Relaxed structures from a DFT study of an O vacancy near the interface of nitrided SiO2 on Si(001)

They can include metastable forms and reference structures, such as a clean host or a free molecule. Learned potentials proposed many of the starting structures, and made any amorphous part.

A periodic cell (H5N9O78Si169, charge +2), relaxed in r2SCAN:
261
Lattice="12.1738 0 0 0 12.1738 0 0.1774 0.0424 29.7856" pbc="T T T"
O 0.737 5.72 0.137
O 4.835 9.798 0.165
Si 1.598 0.243 0.349
O 7.193 2.549 0.335
Si 10.684 11.686 0.33
Si 4.021 5.339 0.528
Si 8.742 3.009 0.551
O 1.297 3.354 0.616
Si 10.751 7.837 0.565
Si 6.333 10.309 0.596
Si 5.758 1.86 0.652
Si 8.467 6.952 0.692
Si 3.375 9.223 0.662
Si 0.063 6.305 1.548
Si 9.779 1.224 1.748
Si 1.402 2.176 1.743
Si 10.925 9.831 1.806
Si 4.838 3.63 1.902
Si 8.592 4.932 1.888
Si 3.733 7.246 1.862
Si 7.329 8.591 1.901
Si 2.398 10.882 1.948
Si 6.087 12.16 2.009
Si 11.633 1.815 3.096
Si 10.542 5.413 3.082
Si 1.819 6.73 3.117
Si 8.009 0.582 3.212
Si 3.068 2.942 3.248
Si 6.721 4.289 3.189
Si 5.529 7.885 3.23
Si 9.145 9.25 3.234
Si 0.576 10.275 3.235
Si 4.216 11.597 3.285
Si 7.362 2.447 4.543
Si 11.045 3.627 4.526
Si 2.417 4.861 4.494
Si 9.844 7.295 4.453
Si 12.199 12.177 4.537
Si 6.133 6.074 4.602
Si 1.243 8.479 4.59
Si 4.889 9.725 4.577
Si 3.684 1.215 4.686
Si 8.567 10.995 4.664
Si 5.558 1.833 5.948
Si 9.198 3.059 5.888
Si 0.649 4.26 5.916
Si 4.258 5.47 5.884
Si 8.009 6.701 5.868
Si 11.588 7.902 5.92
Si 3.071 9.117 5.931
Si 6.711 10.361 5.941
Si 1.825 0.601 5.958
Si 10.417 11.591 5.959
Si 9.798 1.251 7.295
Si 1.254 2.454 7.305
Si 4.905 3.669 7.283
Si 8.592 4.888 7.27
Si 12.215 6.087 7.289
Si 3.685 7.287 7.289
Si 7.369 8.515 7.264
Si 11.013 9.736 7.298
Si 2.466 10.943 7.298
Si 6.133 12.179 7.318
Si 7.977 0.621 8.642
Si 6.745 4.302 8.625
Si 5.529 7.91 8.623
Si 9.174 9.142 8.643
Si 4.293 11.572 8.649
Si 11.611 1.859 8.665
Si 3.086 3.064 8.655
Si 10.398 5.509 8.653
Si 1.862 6.701 8.658
Si 0.659 10.331 8.666
Si 3.684 1.227 9.999
Si 7.366 2.461 9.972
Si 11.025 3.698 10.014
Si 2.506 4.898 10.036
Si 6.15 6.118 10.024
Si 9.785 7.332 10.03
Si 1.259 8.514 10.046
Si 4.9 9.733 9.998
Si 8.574 10.965 10.007
Si 0.058 12.181 9.995
Si 5.53 1.857 11.306
Si 9.189 3.097 11.332
Si 6.725 10.352 11.341
Si 10.414 11.571 11.347
Si 1.872 0.607 11.371
Si 0.681 4.291 11.388
Si 4.328 5.549 11.411
Si 7.967 6.727 11.406
Si 11.595 7.94 11.416
Si 3.081 9.134 11.402
Si 6.086 0.018 12.649
Si 9.838 1.263 12.636
Si 1.312 2.446 12.717
Si 4.996 3.685 12.681
Si 8.59 4.883 12.749
Si 12.218 6.103 12.757
Si 3.72 7.371 12.831
Si 7.347 8.567 12.752
Si 10.997 9.786 12.777
Si 2.429 10.951 12.762
Si 7.96 0.675 13.872
Si 11.656 1.826 14.05
Si 3.2 3.061 14.014
Si 6.779 4.269 14.125
Si 10.419 5.439 14.136
Si 9.151 9.2 14.125
Si 4.274 11.573 14.056
Si 1.832 6.753 14.151
Si 5.57 8.005 14.213
Si 0.612 10.376 14.208
Si 2.54 4.854 15.343
Si 8.536 11.156 15.336
Si 3.768 1.248 15.395
Si 7.42 2.382 15.373
Si 9.796 7.307 15.394
Si 11.056 3.588 15.484
Si 6.184 6.08 15.496
Si 12.195 0.072 15.551
Si 1.183 8.543 15.599
Si 4.982 9.914 15.576
Si 5.763 1.324 16.65
Si 10.125 0.035 16.727
Si 9.383 2.449 16.688
Si 0.901 3.898 16.706
Si 4.18 5.839 16.724
Si 6.631 11.27 16.747
Si 1.877 0.943 16.758
Si 7.937 7.007 16.766
Si 3.193 8.914 16.816
Si 11.38 8.12 16.901
H 10.8 9.493 16.911
O 3.709 7.374 17.006
O 7.288 8.538 17.03
O 1.399 2.437 17.286
O 0.76 4.965 17.923
H 5.572 1.908 18.003
O 2.35 12.177 18.017
O 9.043 3.284 18.097
O 4.244 5.173 18.208
N 9.982 11.394 18.284
O 0.43 10.512 18.398
N 7.216 10.849 18.402
Si 7.062 9.145 18.541
N 3.018 9.506 18.451
Si 1.973 10.821 18.836
O 5.579 8.759 19.008
Si 8.417 6.735 19.071
Si 8.5 11.74 19.145
O 8.19 1.163 19.219
Si 11.225 10.639 19.247
Si 11.204 7.53 19.263
O 8.151 8.333 19.443
Si 8.403 2.75 19.503
Si 0.857 5.277 19.511
O 7.161 5.9 19.627
Si 4.089 8.751 19.612
Si 3.821 5.6 19.728
N 9.969 6.266 19.683
O 0.447 6.845 19.714
O 6.924 3.33 19.865
O 3.734 7.203 19.924
O 2.347 5.005 20.06
N 10.967 9.081 20.069
O 11.894 4.376 20.221
O 1.998 11.049 20.432
O 11.398 11.769 20.418
Si 6.549 4.744 20.57
Si 10.389 4.833 20.669
O 4.948 4.926 20.673
O 8.807 11.364 20.698
N 9.424 3.336 20.777
O 4.065 9.61 20.984
Si 10.18 11.811 21.492
Si 2.947 10.577 21.656
Si 10.723 9.08 21.808
O 7.303 4.936 21.992
O 10.091 1.053 22.212
O 10.535 5.316 22.228
O 9.418 8.234 22.244
O 3.555 11.927 22.294
Si 9.47 2.552 22.387
O 10.498 10.565 22.451
O 12.031 8.51 22.575
O 2.177 9.726 22.781
O 5.917 0.579 23.064
O 8.013 2.26 23.137
Si 10.853 4.213 23.404
O 5.357 5.538 23.445
Si 6.961 5.633 23.41
Si 4.39 0.3 23.548
O 7.398 7.191 23.512
O 0.301 4.09 23.584
Si 0.955 9.096 23.61
Si 8.718 8.128 23.711
Si 7.056 1.257 24.01
O 2.792 5.134 23.965
O 3.872 1.72 24.168
O 8.387 9.605 24.323
O 1.42 7.862 24.544
O 7.922 0.048 24.601
Si 1.457 4.492 24.644
O 7.64 4.777 24.611
Si 4.266 5.383 24.6
H 9.624 7.441 24.628
O 0.381 10.235 24.595
O 4.276 11.346 24.713
O 10.262 4.74 24.819
O 10.285 11.41 25.107
Si 8.729 10.954 25.16
O 6.208 1.966 25.25
Si 4.635 2.431 25.434
O 1.839 3.21 25.548
O 4.605 4.051 25.464
O 4.419 6.737 25.488
Si 8.879 4.54 25.63
O 0.938 5.563 25.72
Si 11.659 10.874 25.756
Si 0.859 7.144 25.881
O 5.382 9.305 25.896
Si 4.381 10.577 26.114
O 11.473 7.418 26.179
O 8.912 3.049 26.271
Si 5.24 7.769 26.438
O 0.342 12.02 26.505
O 2.984 9.91 26.644
O 8.352 10.71 26.715
O 8.776 5.594 26.835
O 6.714 7.22 26.754
N 3.771 2.008 26.9
O 11.247 9.844 26.929
Si 2.277 2.886 27.065
O 1.703 7.649 27.162
O 9.187 8.147 27.237
O 4.824 11.673 27.25
Si 10.789 8.355 27.292
Si 8.139 6.935 27.445
O 10.773 1.468 27.478
Si 9.346 2.207 27.589
H 7.241 1.263 27.722
Si 2.85 8.644 27.664
Si 12.222 0.823 27.758
O 1.149 1.983 27.764
O 4.29 7.882 27.756
N 8.2 0.984 27.889
Si 4.191 0.786 28.026
O 2.313 4.221 28.02
Si 8.422 11.487 28.125
O 9.504 3.267 28.832
O 11.326 8.018 28.773
O 9.841 11.287 28.913
O 2.932 0.357 28.965
O 5.327 1.41 29.009
O 7.919 6.731 29.029
O 7.281 10.776 29.028
H 5.129 5.586 29.175
O 2.533 9.12 29.176
N 0.189 0.08 29.352
Si 2.078 4.656 29.577

A periodic cell (H5N9O78Si169), relaxed in r2SCAN:
261
Lattice="12.1738 0 0 0 12.1738 0 0.1774 0.0424 29.7856" pbc="T T T"
O 0.748 5.759 0.138
O 4.842 9.835 0.143
O 7.196 2.586 0.315
Si 10.688 11.719 0.338
Si 1.608 0.286 0.369
Si 8.745 3.047 0.557
O 1.308 3.396 0.623
Si 4.037 5.373 0.555
Si 10.762 7.863 0.58
Si 6.339 10.348 0.598
Si 5.769 1.89 0.669
Si 8.485 6.968 0.687
Si 3.394 9.25 0.679
Si 0.069 6.332 1.56
Si 9.779 1.257 1.733
Si 1.411 2.208 1.747
Si 10.934 9.861 1.798
Si 4.844 3.648 1.905
Si 8.6 4.96 1.887
Si 3.746 7.284 1.871
Si 7.334 8.617 1.87
Si 2.406 10.909 1.942
Si 6.093 0.015 2.003
Si 11.635 1.843 3.096
Si 10.549 5.438 3.092
Si 1.831 6.753 3.127
Si 8.016 0.61 3.217
Si 6.726 4.318 3.2
Si 5.549 7.913 3.235
Si 9.148 9.27 3.225
Si 0.585 10.294 3.238
Si 3.069 2.969 3.259
Si 4.222 11.625 3.29
Si 9.847 7.327 4.446
Si 0.029 0.023 4.524
Si 7.37 2.471 4.536
Si 11.047 3.648 4.525
Si 2.423 4.885 4.495
Si 6.138 6.104 4.602
Si 1.244 8.506 4.59
Si 4.891 9.754 4.57
Si 3.689 1.235 4.685
Si 8.57 11.016 4.652
Si 5.562 1.859 5.95
Si 9.199 3.08 5.894
Si 0.652 4.28 5.92
Si 4.263 5.494 5.892
Si 8.016 6.725 5.873
Si 11.592 7.92 5.924
Si 3.08 9.135 5.935
Si 6.715 10.381 5.943
Si 1.826 0.62 5.957
Si 10.421 11.608 5.956
Si 6.134 0.028 7.313
Si 9.799 1.267 7.286
Si 1.254 2.471 7.299
Si 4.91 3.692 7.282
Si 8.595 4.912 7.268
Si 12.213 6.104 7.287
Si 3.687 7.309 7.293
Si 7.369 8.539 7.264
Si 11.013 9.756 7.295
Si 2.464 10.96 7.297
Si 7.979 0.637 8.643
Si 6.747 4.321 8.63
Si 5.535 7.929 8.635
Si 9.176 9.159 8.65
Si 11.609 1.874 8.663
Si 3.087 3.077 8.654
Si 10.4 5.522 8.658
Si 1.864 6.713 8.663
Si 0.659 10.345 8.673
Si 4.292 11.591 8.652
Si 12.223 0.024 9.995
Si 3.677 1.245 10.004
Si 7.369 2.479 9.972
Si 11.022 3.711 10.016
Si 2.505 4.908 10.04
Si 6.15 6.133 10.033
Si 9.783 7.343 10.035
Si 4.902 9.756 10.005
Si 8.573 10.985 10.011
Si 1.254 8.521 10.052
Si 5.53 1.867 11.306
Si 9.188 3.109 11.343
Si 1.857 0.625 11.379
Si 0.675 4.298 11.39
Si 4.33 5.552 11.419
Si 7.969 6.731 11.418
Si 11.592 7.945 11.426
Si 3.084 9.141 11.403
Si 6.732 10.377 11.355
Si 10.41 11.592 11.359
Si 6.091 0.046 12.669
Si 9.827 1.283 12.658
Si 1.292 2.463 12.738
Si 4.999 3.685 12.693
Si 8.586 4.884 12.775
Si 12.215 6.102 12.771
Si 3.716 7.374 12.838
Si 7.343 8.576 12.755
Si 10.99 9.8 12.781
Si 2.419 10.959 12.755
Si 7.955 0.716 13.921
Si 3.19 3.069 14.011
Si 4.264 11.577 14.045
Si 11.627 1.849 14.088
Si 9.15 9.21 14.122
Si 6.777 4.246 14.152
Si 10.42 5.43 14.156
Si 1.828 6.757 14.15
Si 5.58 7.993 14.207
Si 0.608 10.393 14.206
Si 8.513 11.159 15.339
Si 3.749 1.248 15.382
Si 2.545 4.863 15.353
Si 9.803 7.315 15.389
Si 7.425 2.4 15.485
Si 6.19 6.063 15.507
Si 12.182 0.081 15.565
Si 11.02 3.595 15.563
Si 1.178 8.558 15.595
Si 4.957 9.896 15.552
Si 10.101 0.042 16.721
Si 5.721 1.291 16.664
Si 0.896 3.918 16.695
Si 4.187 5.858 16.712
Si 6.594 11.226 16.724
Si 1.868 0.968 16.76
Si 9.389 2.433 16.849
Si 7.978 6.943 16.758
Si 3.179 8.923 16.798
Si 11.372 8.163 16.885
H 10.793 9.534 16.888
O 3.685 7.383 17.022
O 7.264 8.444 17.021
O 1.403 2.463 17.298
O 0.761 5.006 17.905
O 2.351 0.041 18.033
H 5.453 1.84 18.016
O 4.288 5.22 18.215
N 9.934 11.393 18.279
O 9.155 3.075 18.402
N 3.007 9.535 18.439
O 0.416 10.57 18.385
N 7.162 10.742 18.369
Si 7.025 9.06 18.511
Si 1.965 10.85 18.827
O 7.842 1.008 19.013
O 5.551 8.672 19.001
Si 8.482 6.734 19.088
Si 8.412 11.66 19.089
Si 11.213 10.705 19.232
Si 11.239 7.633 19.259
O 8.14 8.32 19.44
Si 0.893 5.361 19.47
Si 8.232 2.462 19.633
O 7.223 5.879 19.609
Si 4.064 8.77 19.597
Si 3.83 5.65 19.715
O 0.502 6.941 19.661
N 10.025 6.389 19.806
O 6.867 3.33 19.866
O 2.366 5.033 20.03
O 3.673 7.241 19.952
N 10.984 9.168 20.079
O 11.942 4.513 20.253
O 1.975 11.053 20.431
O 11.375 11.858 20.383
Si 6.545 4.766 20.544
O 4.958 4.999 20.674
O 8.768 11.452 20.669
Si 10.658 5.216 20.967
O 4.081 9.663 20.953
Si 10.152 11.896 21.45
Si 2.952 10.604 21.642
Si 10.729 9.18 21.811
Si 9.099 2.466 21.873
N 10.037 3.903 22.009
O 7.306 4.937 21.965
O 10.051 1.153 22.15
O 9.421 8.334 22.24
O 11.167 5.987 22.345
O 3.529 11.966 22.284
O 10.471 10.67 22.43
O 12.044 8.658 22.581
O 2.231 9.741 22.789
O 7.914 2.275 23.029
O 5.894 0.534 23.073
Si 11.007 4.638 23.277
O 5.377 5.582 23.426
Si 6.981 5.645 23.385
O 7.449 7.197 23.483
Si 4.361 0.306 23.556
O 0.338 4.095 23.591
Si 0.984 9.17 23.625
Si 8.732 8.183 23.705
Si 7.04 1.263 23.971
O 2.821 5.176 23.968
O 3.873 1.738 24.169
O 8.372 9.645 24.331
O 1.416 7.914 24.545
O 7.97 0.099 24.555
Si 1.49 4.521 24.645
O 7.638 4.779 24.586
Si 4.3 5.415 24.595
H 9.656 7.509 24.614
O 0.445 10.323 24.609
O 10.252 4.78 24.685
O 4.221 11.352 24.715
O 10.308 11.417 25.105
O 6.215 1.977 25.221
Si 8.743 11 25.157
Si 4.646 2.452 25.433
O 4.641 4.074 25.44
O 4.459 6.763 25.485
O 1.882 3.257 25.559
Si 8.911 4.577 25.568
O 0.928 5.602 25.688
Si 11.69 10.925 25.769
Si 0.869 7.182 25.88
O 5.385 9.34 25.896
Si 4.369 10.6 26.125
O 8.98 3.11 26.247
O 11.486 7.454 26.186
Si 5.266 7.802 26.443
O 0.35 12.085 26.515
O 8.834 5.671 26.739
O 6.747 7.265 26.745
O 2.986 9.921 26.664
O 8.354 10.777 26.707
N 3.793 2.046 26.906
O 11.3 9.878 26.933
Si 2.302 2.93 27.084
O 1.731 7.652 27.158
O 9.209 8.21 27.225
O 4.82 11.71 27.238
Si 10.813 8.399 27.305
Si 8.182 6.974 27.421
O 10.79 1.527 27.486
Si 9.366 2.269 27.59
Si 2.867 8.652 27.685
Si 12.233 0.875 27.783
H 7.252 1.339 27.814
O 1.163 2.036 27.766
O 4.313 7.898 27.755
N 8.219 1.044 27.877
Si 4.203 0.82 28.04
O 2.337 4.267 28.03
Si 8.432 11.545 28.129
O 9.496 3.332 28.826
O 11.34 8.045 28.778
O 9.858 11.325 28.895
O 2.936 0.401 28.964
O 5.348 1.434 29.01
O 7.985 6.72 28.995
O 7.284 10.841 29.024
H 5.134 5.615 29.19
O 2.546 9.119 29.189
N 0.197 0.122 29.356
Si 2.097 4.7 29.597
